dissociative electron capture by gaseous MoOBr3 to give MoBr3 + O⁻ / ωB97M-V//ωB97X-D3(BJ) (remark: not checked against measurements; unsure, as CCSD(T) disagrees) / thermochemical threshold at 0 K 4.38 eV
short-circuited Ru(0001)/wurtzite AlN(0001)/Ru(0001) capacitor, 10 cation planes thick, hcp Ru strained to fit the film, abrupt single-domain model / r2SCAN+rVV10 (remark: the same calculation in HSE06 missed its lab check; sensitive to the k-mesh) / Φ_n (P pointing away from the interface) 3.03 eV / Schottky barrier for electrons Φ_Bn (P toward the contact) 3.20 eV / hole barrier height for polarization directed away from the interface 1.90 eV / E_F − E_V at the interface that the polarisation points towards 1.72 eV
bcc Mo(110) / P63/mmc Al3Ir(11-20) junction, lowest layer listed first, 9 and 1 surface cells matched, strain within 2.8%, close-packed rows parallel / r2SCAN (remark: an idealized interface) / interlayer distance, lower Mo to upper Al3Ir 2.24 Å / nearest-neighbor Mo-Al separation between the lower Mo and the upper Al3Ir 2.60 Å / nearest-neighbor Mo-Ir separation between the lower Mo and the upper Al3Ir 2.77 Å
[Zn(C10H12N2O8)]²⁻ dissolved in water, distorted octahedral, singlet, ligand bound by 2 amine N and 4 carboxyl O; ligand, in any protonation state: ethylenediaminetetraacetate / ωB97M-V/SMD//B3LYP-D4 with no outer waters / IAO charge on Zn 1.53 e / intrinsic atomic orbital charge on the ethylenediaminetetraacetate ligand -3.53 e
free-standing monolayer h-BN with a four-atom hole (one N and its three neighbours) whose 6 rim atoms each carry one H, plus one adsorbed Li atom / rev-vdW-DF2 on r2SCAN+rVV10 geometries (remark: the same calculation in r2SCAN+rVV10 missed its lab check) / E_b at the lowest-energy site, relative to the free atom (positive = bound) 0.33 eV / energy at the penetration transition state, referenced to the free atom 0.16 eV / energy at the most stable site relative to an adatom on the pristine sheet -0.16 eV / transition-state energy for passing through the sheet, relative to an adatom on the pristine sheet 0.34 eV
θ-CuAl2 symmetric tilt grain boundary (101)[010] with substitutional Co on Cu sites, solute coverage 4.34 atoms/nm² / LAK + Landauer transport (remark: the same calculation in r2SCAN missed its lab check on pure metals' clean boundaries; a lower structure of the clean boundary exists; may not be converged) / change in specific resistance relative to the clean grain boundary 0.332 fΩ m² / RA 1.01 fΩ m² / mean electron reflection probability 49.1 % / Landauer G/A 0.4868 ×10¹⁵ S/m²
reaction CH2CH* + O* → CH2C* + OH* on the Ru(10-15) surface / harmonic transition-state theory on RPBE//rev-vdW-DF2 / lg(k_f/s⁻¹) at 200 °C, site-normalised, unit coverages 0.0 / lg(k_f/s⁻¹) at 300 °C, site-normalised, unit coverages 2.4 / lg(k_f/s⁻¹) at 400 °C, site-normalised, unit coverages 4.0 / lg(k_rev/s⁻¹) at 300 °C, site-normalised, unit coverages -0.7
P-4m2 Si3Ge with 2.5×10²⁰ Bi atoms/cm³ occupying 0.694% of the Si positions, ordered alloy, periodic array of neutral dopants, site beside 2 Si and 2 Ge, at the undoped r2SCAN lattice, site symmetry mm2, no spin-orbit coupling / TASK on r2SCAN geometries (remark: the same calculation in HSE06 missed its lab check; another form is close in energy, and other methods may prefer it; the sampled k-points may miss some valleys) / electron optical effective mass (undoped host, same electron concentration, jellium background) 0.446 m_e / Drude plasma frequency of the pristine host with the same electron concentration and a uniform compensating background 0.881 eV
EtI adsorbed on bare Cu2O(111), molecular adsorption, coverage 0.81 nm⁻² / RPBE-D3//r2SCAN+rVV10 (remark: not checked against measurements) / ΔE_ads (negative means binding) -1.27 eV
OH on clean RuAl(110), molecular adsorption, coverage 1.00 nm⁻² / vdW-DF2 (remark: the same calculation in r2SCAN+rVV10 missed its lab check) / ΔE_ads (negative means binding) -3.53 eV
aqueous conversion of [Ga(H2PO4)(OH)(H2O)4]⁺ (octahedral, singlet, ligand bound by 1 phosphoryl O, protonated at phosphoryl O ×2) to [Ga(H2PO4)(OH)(H2O)3]⁺ (trigonal bipyramidal, singlet, ligand bound by 1 phosphoryl O, protonated at phosphoryl O ×2), balanced by liquid water; ligand, in any protonation state: phosphate / ωB97M-V/SMD//B3LYP-D4 with no outer waters (remark: not checked against measurements) / standard free energy change ΔG° at 25 °C 19.3 kJ/mol
gas-phase reaction Hf(N(CH3)2)3Cp + SiH3OH → Hf(N(CH3)2)3(OSiH3) + CpH, second reactant: a molecular model of a lone silanol, in its smallest model; surface modeled: silica / ωB97X-D3(BJ) / r(Hf–O) for the bond formed in the first product 1.98 Å / Hf–O Mayer bond order in the first product (new bond) 0.93 / Hirshfeld stockholder charge on the first product's hafnium atom 0.75 e / length of the newly formed H–C bond in the second product 1.11 Å / BO_Mayer(H–C) of the new bond in product 2 0.92